ReMoW2Se8 (No. 156) (+1% uniaxial strain along [1-100]) was studied in PBE+D3(BJ), where its DOS near EF (about ±0.4 eV) equals 0.253 states/eV per atom, its spin polarization near EF equals 14.36 %, its maximum spin magnetic moment on a single atom equals 0.318 μ_B, its E(ε) − E(0) equals 0.635 meV/atom and its uniaxial stress (tension positive) equals 1.363 GPa.
Within r2SCAN meta-GGA, Nb2AsP (No. 7) is found to have a DOS near EF (about ±0.4 eV) of 0.237 states/eV per atom and an energy relative to the Cc ordering of 12.79 meV/atom.
TlCu2LaBa2O7 (No. 25) (-0.5% uniaxial strain along [001]) was studied in DFT (PBEsol) (remark: doubtful), where its DOS near EF (about ±0.4 eV) equals 0.152 states/eV per atom.
Within DFT (PBE), MoCr2O9 (No. 65) is found to have a DOS near EF (about ±0.4 eV) of 0.360 states/eV per atom.
Ru3WO8 (No. 47) (-0.5% biaxial strain in the (001) plane) was studied in r2SCAN meta-GGA, where its DOS near EF (about ±0.4 eV) equals 0.664 states/eV per atom, its E(ε) − E(0) equals 1.248 meV/atom and its mean in-plane stress σ∥ (positive = tensile) equals -3.349 GPa.
ReW3Se6Te2 (No. 25) was studied in rev-vdW-DF2, where its DOS near EF (about ±0.4 eV) equals 0.230 states/eV per atom.
Within r2SCAN+rVV10, Bi7AsSe4 (No. 156) is found to have a DOS near EF (about ±0.4 eV) of 0.364 states/eV per atom.
Within PW91, Nb2ZrHfO8 (No. 25) (+1% biaxial strain in the (001) plane, other dimensions held) (remark: doubtful: the average over energy may be far from the value at the Fermi level itself, and can even change the other way) is found to have a DOS near EF (about ±0.4 eV) of 0.501 states/eV per atom.
Within rev-vdW-DF2, MoTi4W3Si8 (No. 6) (+0.8% biaxial strain in the (010) plane) is found to have a DOS near EF (about ±0.4 eV) of 0.652 states/eV per atom.
Within DFT (PBE), Ge8Si7C (No. 8) (at 4 GPa) is found to have a DOS near EF (about ±0.4 eV) of 0.076 states/eV per atom.
WMo7N8 (P-6m2) (+1.6% biaxial strain in the (0001) plane) was studied in DFT (PBE), where its DOS near EF (about ±0.4 eV) equals 0.425 states/eV per atom, its E(ε) − E(0) equals 10.33 meV/atom and its mean in-plane stress σ∥ (positive = tensile) equals 10.41 GPa.
FeNiO2 (P2/m) was studied in DFT-LDA (remark: doubtful), where its DOS near EF (about ±0.4 eV) equals 0.880 states/eV per atom.
Within LDA (VWN), MnCoPtNi5 (Immm) is found to have a DOS near EF (about ±0.4 eV) of 1.328 states/eV per atom, a spin polarization near EF of -35.36 % and a maximum spin magnetic moment on a single atom of 3.091 μ_B.
Within GFN1-xTB (tight binding), Si2CGe (No. 156) is found to have a DOS near EF (about ±0.4 eV) of 0.102 states/eV per atom.
VHfSSe3 (No. 156) was studied in rev-vdW-DF2, where its DOS near EF (about ±0.4 eV) equals 0.454 states/eV per atom, its spin polarization near EF equals 55.43 % and its maximum spin magnetic moment on a single atom equals 1.161 μ_B.
Nb2MoN3 (No. 123) was studied in DFT (PBEsol), where its DOS near EF (about ±0.4 eV) equals 0.534 states/eV per atom.
Within DFT (PBE), VTa5C6 (No. 164) (+3% uniaxial strain along [11-20], other dimensions held) is found to have a DOS near EF (about ±0.4 eV) of 0.386 states/eV per atom, an E(ε) − E(0) of 15.82 meV/atom and a uniaxial stress (tension positive) of 15.95 GPa.
Ta3Sr2BaO9 (No. 65) was studied in DFT (PBE), where its DOS near EF (about ±0.4 eV) equals 0.235 states/eV per atom.
GaNi4CuSe8 (No. 216) (+1.5% biaxial strain in the (110) plane) was studied in DFT (PBEsol), where its DOS near EF (about ±0.4 eV) equals 0.589 states/eV per atom and its E(ε) − E(0) equals 3.113 meV/atom.
Within DFT (PBEsol), NbTi5N6 (No. 164) (+1.5% uniaxial strain along [1-100]) is found to have a DOS near EF (about ±0.4 eV) of 0.431 states/eV per atom, an E(ε) − E(0) of 2.763 meV/atom and a uniaxial stress (tension positive) of 6.159 GPa.
Within DFT (PBEsol), Al3Co (No. 136) is found to have a DOS near EF (about ±0.4 eV) of 0.315 states/eV per atom.
Within DFT (PBE), Li9Sn4 (P63/mmc) (+1.6% biaxial strain in the (0001) plane) is found to have a DOS near EF (about ±0.4 eV) of 0.238 states/eV per atom, an E(ε) − E(0) of 2.126 meV/atom and a mean in-plane stress σ∥ (positive = tensile) of 1.261 GPa.
Zr3TiN2 (Pm) was studied in WC, where its DOS near EF (about ±0.4 eV) equals 0.536 states/eV per atom.
Ru7B3 (No. 186) (+2% biaxial strain in the (10-10) plane, other dimensions held) was studied in r2SCAN meta-GGA, where its DOS near EF (about ±0.4 eV) equals 0.866 states/eV per atom, its E(ε) − E(0) equals 18.68 meV/atom and its mean in-plane stress σ∥ (positive = tensile) equals 12.58 GPa.